DFT results

Cu (Fm-3m), N-S pair (interstitial N and S on Cu's site), separated by 3.97 Å, 1 host atom adjacent to both, 6 Cu around N, 108-site supercell by RPBE on rescaled r2SCAN geometries (remark: not checked against measurements; may not be converged with the k-mesh) => pair binding energy (positive when binding is favorable) -0.023 eV